DFT-LDA predicts that B2AsSb (R3m) (-3% uniaxial strain along [0001]) has a mean electron mass of 0.31 electron masses.
DFT-LDA predicts that TiOS (P213) has a volume of 12.6 Å³ per atom.